DFT results

## chromium–antimony neutral-atom pair in isolation, ΔE = E_pair − ΣE_atom, lowest electronic state identified
scalar-relativistic LDA results
remark: not checked against measurements
interatomic potential at 2.2 Å: -2.279 eV
interatomic potential at 2.4 Å: -2.580 eV

## calcium–palladium neutral-atom pair in isolation, ΔE = E_pair − ΣE_atom, lowest electronic state identified
scalar-relativistic ωB97M-V results
remark: not checked against measurements
interatomic potential at 2 Å: -0.687 eV

## helium–hafnium neutral-atom pair in isolation, ΔE = E_pair − ΣE_atom, lowest electronic state identified
scalar-relativistic CCSD(T) results
remark: not checked against measurements; lacks spin-orbit coupling, which matters here
interatomic potential at 0.6 Å: 137.6 eV
interatomic potential at 0.7 Å: 82.31 eV
interatomic potential at 0.8 Å: 51.68 eV
interatomic potential at 0.9 Å: 33.37 eV
interatomic potential at 1 Å: 21.73 eV
interatomic potential at 1.1 Å: 14.12 eV

## carbon–silicon neutral-atom pair in isolation, ΔE = E_pair − ΣE_atom, lowest electronic state identified
scalar-relativistic CCSD(T) results
remark: not checked against measurements; less sure, as one determinant describes the pair poorly
interatomic potential at 1.2 Å: 4.696 eV
interatomic potential at 1.3 Å: 0.750 eV

## fluorine–cesium neutral-atom pair in isolation, ΔE = E_pair − ΣE_atom, lowest electronic state identified
scalar-relativistic Hartree-Fock results
remark: not checked against measurements
interatomic potential at 1.8 Å: -0.537 eV
interatomic potential at 2 Å: -2.339 eV

## vanadium–ruthenium neutral-atom pair in isolation, ΔE = E_pair − ΣE_atom, lowest electronic state identified
scalar-relativistic LDA results
remark: not checked against measurements
interatomic potential at 0.6 Å: 944.9 eV
interatomic potential at 0.7 Å: 520.0 eV
interatomic potential at 0.8 Å: 287.2 eV
interatomic potential at 0.9 Å: 162.2 eV
interatomic potential at 1 Å: 92.17 eV
interatomic potential at 1.1 Å: 51.16 eV

## beryllium–magnesium neutral-atom pair in isolation, ΔE = E_pair − ΣE_atom, lowest electronic state identified
scalar-relativistic r2SCAN results
remark: not checked against measurements
interatomic potential at 1.2 Å: 11.69 eV
interatomic potential at 1.3 Å: 9.110 eV
interatomic potential at 1.4 Å: 7.137 eV
interatomic potential at 1.5 Å: 5.615 eV
interatomic potential at 1.6 Å: 4.175 eV
interatomic potential at 1.8 Å: 2.190 eV

## an isolated pair of neutral Sc and Os atoms, lowest electronic state found, relative to the separate atoms
scalar-relativistic Hartree-Fock results
remark: not checked against measurements; lacks spin-orbit coupling, which matters here
interatomic potential at 1.6 Å: 7.703 eV
interatomic potential at 1.8 Å: 3.424 eV
interatomic potential at 2 Å: 1.745 eV

## argon–gallium neutral-atom pair in isolation, ΔE = E_pair − ΣE_atom, lowest electronic state identified
scalar-relativistic Hartree-Fock results
remark: not checked against measurements
interatomic potential at 1.1 Å: 64.28 eV
interatomic potential at 1.2 Å: 44.13 eV
interatomic potential at 1.3 Å: 30.31 eV
interatomic potential at 1.4 Å: 20.90 eV
interatomic potential at 1.5 Å: 14.54 eV
interatomic potential at 1.6 Å: 10.24 eV

## strontium–hafnium neutral-atom pair in isolation, ΔE = E_pair − ΣE_atom, lowest electronic state identified
scalar-relativistic Hartree-Fock results
remark: not checked against measurements; lacks spin-orbit coupling, which matters here
interatomic potential at 1.1 Å: 151.8 eV
interatomic potential at 1.2 Å: 101.5 eV
interatomic potential at 1.3 Å: 68.94 eV
interatomic potential at 1.4 Å: 47.64 eV
interatomic potential at 1.5 Å: 33.36 eV
interatomic potential at 1.6 Å: 23.63 eV

## an isolated pair of neutral F and Xe atoms, lowest electronic state found, relative to the separate atoms
scalar-relativistic PBE0 results
remark: not checked against measurements
interatomic potential at 1.8 Å: 1.086 eV
interatomic potential at 2 Å: 0.007 eV
interatomic potential at 2.2 Å: -0.333 eV

## an isolated pair of neutral Sr and Xe atoms, lowest electronic state found, relative to the separate atoms
scalar-relativistic r2SCAN results
remark: not checked against measurements
interatomic potential at 3.75 Å: 0.126 eV
interatomic potential at 4 Å: 0.077 eV
interatomic potential at 4.4 Å: 0.031 eV

## chromium–xenon neutral-atom pair in isolation, ΔE = E_pair − ΣE_atom, lowest electronic state identified
scalar-relativistic LDA results
remark: not checked against measurements
interatomic potential at 0.3 Å: 8133.0 eV
interatomic potential at 0.35 Å: 5499.5 eV
interatomic potential at 0.4 Å: 3870.8 eV
interatomic potential at 0.45 Å: 2799.2 eV
interatomic potential at 0.5 Å: 2031.8 eV
interatomic potential at 0.6 Å: 1100.0 eV

## fluorine–silicon neutral-atom pair in isolation, ΔE = E_pair − ΣE_atom, lowest electronic state identified
scalar-relativistic PBE0 results
remark: not checked against measurements
interatomic potential at 0.35 Å: 859.2 eV
interatomic potential at 0.4 Å: 607.6 eV
interatomic potential at 0.45 Å: 443.7 eV
interatomic potential at 0.5 Å: 334.4 eV
interatomic potential at 0.6 Å: 206.7 eV
interatomic potential at 0.7 Å: 131.1 eV

## argon–iodine neutral-atom pair in isolation, ΔE = E_pair − ΣE_atom, lowest electronic state identified
scalar-relativistic MP2 results
remark: not checked against measurements
interatomic potential at 0.4 Å: 3104.0 eV
interatomic potential at 0.45 Å: 2264.2 eV
interatomic potential at 0.5 Å: 1704.0 eV
interatomic potential at 0.6 Å: 1004.8 eV
interatomic potential at 0.7 Å: 605.5 eV
interatomic potential at 0.8 Å: 387.7 eV

## chlorine–strontium neutral-atom pair in isolation, ΔE = E_pair − ΣE_atom, lowest electronic state identified
scalar-relativistic Hartree-Fock results
remark: not checked against measurements
interatomic potential at 1.8 Å: 4.940 eV
interatomic potential at 2 Å: 0.038 eV
interatomic potential at 2.2 Å: -2.373 eV

## niobium–tungsten neutral-atom pair in isolation, ΔE = E_pair − ΣE_atom, lowest electronic state identified
scalar-relativistic CCSD(T) results
remark: not checked against measurements; lacks spin-orbit coupling, which matters here; less sure, as one determinant describes the pair poorly
interatomic potential at 2 Å: -4.456 eV

## chromium–gold neutral-atom pair in isolation, ΔE = E_pair − ΣE_atom, lowest electronic state identified
scalar-relativistic r2SCAN results
remark: not checked against measurements
interatomic potential at 0.3 Å: 10471.6 eV
interatomic potential at 0.35 Å: 6969.3 eV
interatomic potential at 0.4 Å: 4742.2 eV
interatomic potential at 0.45 Å: 3329.4 eV
interatomic potential at 0.5 Å: 2405.7 eV
interatomic potential at 0.6 Å: 1319.9 eV

## iodine–tantalum neutral-atom pair in isolation, ΔE = E_pair − ΣE_atom, lowest electronic state identified
scalar-relativistic MP2 results
remark: not checked against measurements
interatomic potential at 0.6 Å: 2248.5 eV
interatomic potential at 0.7 Å: 1283.3 eV
interatomic potential at 0.8 Å: 757.9 eV
interatomic potential at 0.9 Å: 468.6 eV
interatomic potential at 1 Å: 300.5 eV

## chromium–tin neutral-atom pair in isolation, ΔE = E_pair − ΣE_atom, lowest electronic state identified
scalar-relativistic Hartree-Fock results
remark: not checked against measurements
interatomic potential at 1.3 Å: 50.70 eV
interatomic potential at 1.4 Å: 33.82 eV
interatomic potential at 1.5 Å: 22.80 eV
interatomic potential at 1.6 Å: 15.50 eV
interatomic potential at 1.8 Å: 7.223 eV
interatomic potential at 2 Å: 3.219 eV

## boron–indium neutral-atom pair in isolation, ΔE = E_pair − ΣE_atom, lowest electronic state identified
scalar-relativistic Hartree-Fock results
remark: not checked against measurements
interatomic potential at 0.125 Å: 11140.9 eV
interatomic potential at 0.15 Å: 8116.7 eV
interatomic potential at 0.2 Å: 4801.9 eV
interatomic potential at 0.25 Å: 3030.5 eV
interatomic potential at 0.3 Å: 1991.6 eV
interatomic potential at 0.35 Å: 1364.5 eV

## yttrium–tantalum neutral-atom pair in isolation, ΔE = E_pair − ΣE_atom, lowest electronic state identified
scalar-relativistic Hartree-Fock results
remark: not checked against measurements; lacks spin-orbit coupling, which matters here
interatomic potential at 1.1 Å: 145.8 eV
interatomic potential at 1.2 Å: 94.83 eV
interatomic potential at 1.3 Å: 62.39 eV
interatomic potential at 1.4 Å: 40.87 eV
interatomic potential at 1.5 Å: 26.68 eV
interatomic potential at 1.6 Å: 17.41 eV

## phosphorus–yttrium neutral-atom pair in isolation, ΔE = E_pair − ΣE_atom, lowest electronic state identified
scalar-relativistic PBE0 results
remark: not checked against measurements
interatomic potential at 1.8 Å: 1.152 eV
interatomic potential at 2 Å: -1.969 eV
interatomic potential at 2.2 Å: -3.049 eV

## yttrium–thallium neutral-atom pair in isolation, ΔE = E_pair − ΣE_atom, lowest electronic state identified
scalar-relativistic CCSD(T) results
remark: not checked against measurements
interatomic potential at 0.45 Å: 5160.5 eV
interatomic potential at 0.5 Å: 3679.0 eV
interatomic potential at 0.6 Å: 2015.5 eV
interatomic potential at 0.7 Å: 1186.3 eV
interatomic potential at 0.8 Å: 716.8 eV
interatomic potential at 0.9 Å: 440.5 eV